Formula & Symmetry & Functional & Density of states within about 0.2 eV of the Fermi level [states/eV per atom] \\
\hline
Au3Ag2In & P-6m2 & DFT (r2SCAN) & 0.256 \\